1. (0 0 1)-oriented ZnCu6Pt5 surface [Immm], 17.1 Å slab: DFT (r2SCAN) N(E) within ~0.2 eV of E_F 0.460 states/eV per atom